Calculated properties

formula & symmetry & case & theory & remark & result \\
\hline
calcium magnesium sulfide CaMg2S3 & C2/c & - & HSE06 hybrid DFT & - & atomic volume 19 Å3/atom \\
cobalt tungsten silicide Co2WSi2 & I4/mmm & - & HSE06 hybrid DFT & - & elastic tensor component C33 428.5 GPa; elastic tensor component C44 86.03 GPa; νH 0.315; longitudinal acoustic velocity (polycrystalline average) 6.338 km/s; speed of sound (shear waves, polycrystal) 3.291 km/s; Debye temperature ΘD from the average sound velocity 479.6 K \\
SnSr6SiNF & F-43m & - & HSE06 hybrid DFT & - & calculated Eg (direct) 0.377 eV; hole effective mass (harmonic mean over directions) 0.085 m_e; Voigt–Reuss–Hill shear modulus 34.22 GPa; VRH Young's modulus 80.42 GPa; elastic tensor component C11 86.79 GPa; elastic tensor component C12 18.45 GPa \\
Fe4STe3 & P4mm & +4.5% biaxial strain in the (001) plane, other dimensions held & rev-vdW-DF2 & - & average nearest-neighbor distance ⟨dNN⟩ 2.420 Å; shortest Te–X distance (X in the first shell) 2.493 Å; first-shell Te bond distance (max.) 2.592 Å \\
Pb3Sn2BeTe6 & C2/m & - & DFT (PBEsol) & - & atomic volume 30 Å3/atom \\
SiGeS4 & P1 & - & PBEsol+D3 & doubtful: it includes the strain energy of another functional's geometry & ΔEf -0.6 eV atom⁻¹ \\
C4O2Se4 & P2_1/c & - & r2SCAN+D3(BJ) & - & hole effective mass (harmonic mean over directions) 3.038 m_e \\
silver indium fluoride Ag2InF5 & Cmcm & ε_biax = -1% in the (010) plane & r2SCAN meta-GGA & doubtful & hole effective mass (harmonic mean over directions) 3.522 m_e \\